First-principles data

R-manganese(IV) oxide, (001) surface plane, 4.6 Å thick | PW91 (remark: not the ground state) | net magnetic moment μ: 1.00 μ_B/atom
Ni (nickel) | PBEsol | net magnetic moment μ: 0.63 μ_B/atom [experiment: saturation moment per atom 0.616 μB (fcc, ground state, T = 0)]
D019 Fe3Ga (space group P63/mmc), (0001) surface, 6.2 Å film | PW91 | net magnetic moment μ: 1.79 μ_B/atom
HfO8Ti2V (space group P2/m) | LDA | net magnetic moment μ: 0.08 μ_B/atom
L10 NiFe (space group P4/mmm), (110) surface, 8.9 Å film | PBEsol | net magnetic moment μ: 1.71 μ_B/atom
Al3Co4Fe (space group Im-3m) | LDA | net magnetic moment μ: 0.62 μ_B/atom
Fe3Ti2V (space group P-3m1) | rSCAN (remark: doubtful) | net magnetic moment μ: 0.29 μ_B/atom
As2Fe3Ni (space group Pmn21) | r2SCAN | net magnetic moment μ: 1.00 μ_B/atom
Al4CdCuO8 (space group F-43m) | PBEsol | net magnetic moment μ: 0.07 μ_B/atom
AsClFe2 (space group P4mm) | LDA | net magnetic moment μ: 1.12 μ_B/atom
O4TaV (space group Cmmm), (100) surface plane, 9.9 Å thick | PBE | net magnetic moment μ: 0.31 μ_B/atom
Co (cobalt metal), slab model of the (110) surface, with a thickness of about 9 Å | LDA | net magnetic moment μ: 1.65 μ_B/atom
B2FeNi (space group Amm2), (010) surface plane, 5.7 Å thick | PBEsol | net magnetic moment μ: 0.21 μ_B/atom
AgCo6In4Pd (space group Pmm2) | PBE | net magnetic moment μ: 0.65 μ_B/atom
CoCu2 (space group Fm-3m), (110) surface plane, 9.8 Å thick | PBE | net magnetic moment μ: 0.60 μ_B/atom
Co2Ru, slab model of the (100) surface, approximately 9 Å in thickness, {10-12}-oriented in the parent hexagonal frame, rhodium in place of the outermost cobalt | PBEsol | net magnetic moment μ: 0.80 μ_B/atom
ThCr2Si2-type Co2P2Sr | WC | net magnetic moment μ: 0.13 μ_B/atom
ClCrMgP (space group Pmm2) | PBEsol | net magnetic moment μ: 1.00 μ_B/atom
GeMnSn (space group P4/nmm) | WC (remark: not the ground state) | net magnetic moment μ: 0.96 μ_B/atom
LaMnSi (space group P4/nmm) | r2SCAN | net magnetic moment μ: 0.62 μ_B/atom [experiment: saturation moment per atom 0.08 μB (PbFCl type)]
EuFe2As2 (europium iron arsenide) (space group I4/mmm), (101) surface plane, 3.7 Å thick | PBEsol | net magnetic moment μ: 2.11 μ_B/atom
manganese aluminium boride MAB phase (space group Cmmm), (100) surface plane, 5.7 Å thick | PBEsol | net magnetic moment μ: 0.52 μ_B/atom
MnZnPCl (space group R3m), sheet, 2 layers | LDA (remark: not the ground state; doubtful: the k-mesh, or the interpolation on it, may be too coarse) | net magnetic moment μ: 1.23 μ_B/atom
HfNbO8TiV (space group Pmmm) | PBEsol | net magnetic moment μ: 0.14 μ_B/atom